Cl adatom on Mo(110) precovered with 5.3 O atoms per nm², 1.12 nm² cell by rev-vdW-DF2 => total net Bader charge summed over the adsorbate atoms -0.55 e, adsorption-induced work function shift Δφ 0.05 eV, upper end of the adsorbate's harmonic vibrational spectrum 242 cm^-1
cyclo-[C(C(CH)(CH3))CHCHC(CH3)(O)CHCH] on Ru(10-11) by rev-vdW-DF2 => total net Bader charge summed over the adsorbate atoms -1.28 e, work-function difference between the surface with and without the adsorbate, one adsorbate per 1.59 nm² -0.87 eV, upper end of the adsorbate's harmonic vibrational spectrum 3034 cm^-1
RhO(hfac) adsorbed on Rh(211), hfac: hexafluoroacetylacetonate by rev-vdW-DF2 => total net Bader charge summed over the adsorbate atoms -1.36 e, work-function difference between the surface with and without the adsorbate, one adsorbate per 1.78 nm² 0.47 eV, upper end of the adsorbate's harmonic vibrational spectrum 3028 cm^-1
CH3 adsorbed on α-cristobalite SiO2(101) with 2.4 –OSi(CH3)3 and 2.4 –OH per nm², coverage 0.61 per nm², intact by r²SCAN+rVV10 (remark: distant slab atoms move, so it may depend on the cell's size; one of several forms of this termination; at best metastable, as a reacted form is lower in r2SCAN+rVV10) => q_ads (Bader, net) 0.03 e, vacuum-level change caused by the adsorbate -0.04 eV, magnitude of the net Hirshfeld spin moment on the adsorbate 0.90 μB
CCN adsorbed on Ir(211) by rev-vdW-DF2 => total net Bader charge summed over the adsorbate atoms -0.65 e, work-function difference between the surface with and without the adsorbate, one adsorbate per 1.09 nm² 0.07 eV, upper end of the adsorbate's harmonic vibrational spectrum 1850 cm^-1
adsorbed Ti(CH3CH(CH3)O)(NH2) on the nitrogen/titanium-terminated (100) surface of TiN by rev-vdW-DF2 => total net Bader charge summed over the adsorbate atoms -0.06 e, work-function difference between the surface with and without the adsorbate, one adsorbate per 1.07 nm² -0.36 eV, upper end of the adsorbate's harmonic vibrational spectrum 3437 cm^-1
Si-terminated hexagonal MoSi2(10-11) with adsorbed SiBrCH3 by rev-vdW-DF2 (remark: some starts fell apart, so it may be short-lived) => total net Bader charge summed over the adsorbate atoms -0.03 e, work-function difference between the surface with and without the adsorbate, one adsorbate per 1.07 nm² -0.17 eV, upper end of the adsorbate's harmonic vibrational spectrum 3032 cm^-1
SiH2(NEt2)2 adsorbed on amorphous Al2O3 with 7.2 OH per nm², coverage 0.45 per nm², intact by r²SCAN+rVV10 (remark: one small patch, and a learned potential made the glass; the surface is metastable, as it has a lower form) => q_ads (Bader, net) 0.04 e, vacuum-level change caused by the adsorbate -0.53 eV